According to DFT (r2SCAN), NpCoGa5 in P4/mmm has a magnetization M of 0.00 μ_B/atom.
At the DFT (r2SCAN) level, Ba2GaSi3 in P6/mmm shows a magnetization M of 0.00 μ_B/atom.
According to DFT (r2SCAN), Na3TiF8 in Cmcm (remark: the magnetic order is undecided) has a magnetization M of 0.00 μ_B/atom.
At the DFT (r2SCAN) level, In4Hf3O12 in R3 shows a magnetization M of 0.00 μ_B/atom.
At the DFT (r2SCAN) level, Ca3N2 in P-3m1 shows a magnetization M of 0.00 μ_B/atom.
At the r²SCAN+U level, CrUO6 in Ama2 shows a magnetization M of 0.00 μ_B/atom.
At the DFT (r2SCAN) level, MnFeNi4Ga2 in P4/mmm shows a magnetization M of 1.07 μ_B/atom.
At the DFT (r2SCAN) level, NiGeTe in Pca2_1 shows a magnetization M of 0.00 μ_B/atom.
At the DFT (r2SCAN) level, GdRu4Sn6 in I-42m shows a magnetization M of 0.65 μ_B/atom.
According to hybrid DFT (HSE06), HfGeO4 in I41/a has a magnetization M of 0.00 μ_B/atom.
At the DFT (r2SCAN) level, Ti3TaC2N2 in R-3m shows a magnetization M of 0.00 μ_B/atom.
According to DFT (r2SCAN), Rb2VO2(AsO4) in C2 has a magnetization M of 0.00 μ_B/atom.
According to DFT (r2SCAN), Mn2TaN3 in Cc has a magnetization M of 0.00 μ_B/atom.
According to r²SCAN+rVV10, Tl4HgTe3 in I4/mcm has a magnetization M of 0.00 μ_B/atom.
According to DFT (r2SCAN), TiBe3 in R-3m has a magnetization M of 0.23 μ_B/atom.
According to DFT-PBE, Cr3MnSi2B4 in Pmm2 has a magnetization M of 0.06 μ_B/atom.
According to r²SCAN+U, CuTi2O5 in Cc has a magnetization M of 0.00 μ_B/atom.
According to r²SCANh, Ba2CaMoO6 in Fm-3m has a magnetization M of 0.00 μ_B/atom.
At the r²SCAN+rVV10 level, ordered Cs0.5Li0.5HgBr3 in I4/mcm shows a magnetization M of 0.00 μ_B/atom.
At the DFT (r2SCAN) level, MgCu2 in P6/mmm shows a magnetization M of 0.00 μ_B/atom.
According to hybrid DFT (HSE06), CsTcO(OH)F2 in Pnma has a magnetization M of 0.00 μ_B/atom.
At the r²SCAN+rVV10 level, ordered CsBa0.5Sr0.5I3 in R3 shows a magnetization M of 0.00 μ_B/atom.
According to hybrid DFT (HSE06), CaZrO3 in R-3 has a magnetization M of 0.00 μ_B/atom.
At the DFT-PBE level, TiIrAl in Pnma shows a magnetization M of 0.00 μ_B/atom.